Task: estimate the r²SCAN+rVV10 result for a sheet of GaAl3N3Sb (P3m1) (1 layer).
Answer: average nearest-neighbour interatomic distance 2.007 Å, vertical height h between the lowest and highest atoms 10.31 Å and a 3.102 Å

Q: What does GGA-PBEsol give for Hg substituting for Au (next to 2 Au, 2 In and 6 Ni) in Ni2Au2In (C2/c) (1 in 12)?
A: The substitution energy E_sub is 0.19 eV.

Q: What does SevenNet-l3i5 (machine-learned potential) give for Sc3As2S (Immm)?
A: The atomic volume is 19.8 A^3/atom.

Q: What does GGA-PBEsol give for a neutral Rh antisite on the In site in In2RhIr (P4/mmm) (32-atom simulation cell, with respect to the elemental phases)?
A: The E_f is 1.39 eV.

Task: estimate the MS-PBEl result for V3Se2S2 (Cm) (remark: doubtful: the cells may be in different spin or electronic states, so their differences needn't come from the stated change).
Answer: DOS near E_F (about ±0.4 eV) 0.357 states/eV per atom, spin polarization P close to the Fermi level 14.19 % and maximum site-projected spin moment 1.978 μ_B

Q: What does GGA-PBEsol give for the (001) surface of VAl2O5 (Cmcm) (d_slab = 14.3 Å)?
A: The magnetic moment is 0.12 Bohr magnetons per atom.

Q: What does vdW-DF2 give for the (11-20) surface of HfZnN2 (P3m1) (d_slab = 8.1 Å)?
A: The ionization energy is 4.45 eV.

Task: estimate the GGA-PBEsol result for an Ag atom occupying a Ti lattice site in anti-CdI2-type Ti2O (substituted fraction x = 1/18).
Answer: DOS near E_F (about ±0.4 eV) 0.524 states/eV per atom

Task: estimate the HISS result for the (110) surface of HfTiSe4 (Imma) (5.2 Å film).
Answer: calculated minimum direct band gap 2.140 eV

Q: What does r²SCAN give for the (0001) surface of Mn3Ga4 (R-3m) (13.0 Å film)?
A: The calculated bandgap is 0.00 eV.

Task: estimate the r²SCAN result for the (11-20) surface of TmRbO2 (R-3m) (d_slab = 3.4 Å).
Answer: conduction band minimum below the vacuum level 2.22 eV

Q: What does r²SCAN give for a free-standing 2D crystal of HfSe3?
A: The a is 3.744 Å, the unit cell dimension b is 5.456 Å and the vertical height h between the lowest and highest atoms is 6.165 Å.

Q: What does HSE give for the (010) surface of CsHIF7 (P-1) (d_slab = 15.5 Å)?
A: The calculated minimum direct band gap is 6.540 eV.

Q: What does MS1 give for a Ge atom occupying a Ga lattice site (site 2 of 4) in Ga2InAsSb2 (P3m1) (substituted fraction x = 1/12) (remark: doubtful: it includes the strain energy of another functional's geometry)?
A: The substitution energy E_sub is 0.86 eV.

Task: estimate the PET-MAD-S 1.6 (machine-learned potential) result for ordered Ge0.8Sn0.2 (C2/m).
Answer: atomic volume 25.3 A^3/atom

Q: What does GGA-PBEsol give for the (100) surface of Ta4Mo (I4/m) (10.9 Å film)?
A: The surface energy γ is 3.10 J/m².

Task: estimate the HSE result for the (100) surface of CdC4N2H4Cl2 (C2/m) (d_slab = 11.5 Å).
Answer: conduction band minimum below the vacuum level 3.48 eV

Q: What does PET-OMat-S (machine-learned potential) give for Se substituting for S (site 4 of 4) in PbZnS2 (P3m1) (1 in 16) (remark: doubtful: it includes the strain energy of another functional's geometry)?
A: The substitution energy E_sub is -0.09 eV.

Task: estimate the HSE result for PdNa2H6 (Fm-3m).
Answer: atomic volume 10.8 A^3/atom

Task: estimate the HSE result for a P atom occupying a Sb lattice site (next to 2 Al and 2 Ga) in AlGa5As4Sb2 (Pmm2) (12.5% P doping).
Answer: a 4.108 Å, unit cell dimension b 4.113 Å, length of lattice vector c 17.41 Å, average bond length at the dopant site (4 nearest neighbors) 2.403 Å and atomic volume change ΔΩ/Ω_0 -1.526 %

Task: estimate the MS-B86bl result for a (100)-oriented film of CuPt2Hf (~8 Å thick ({110} of the parent tetragonal lattice), outermost Cu replaced by Ag).
Answer: DOS near E_F (about ±0.2 eV) 0.769 states/eV per atom

Q: What does HSE give for AlGa2InSb4 (P-42m)?
A: The calculated maximum gap around the Fermi energy is 0.770 eV and the calculated HOMO-LUMO energy gap ΔE_HL is 0.770 eV.

Task: estimate the GGA-PBEsol result for the (110) surface of IrYCa (F-43m) (d_slab = 16.6 Å).
Answer: surface energy γ 0.99 J/m²

Q: What does HSE give for a neutral H interstitial in KRbSe5 (Cm) (28-atom simulation cell, with respect to the elemental phases) (remark: doubtful: it includes the strain energy of another functional's geometry)?
A: The E_f is 0.76 eV.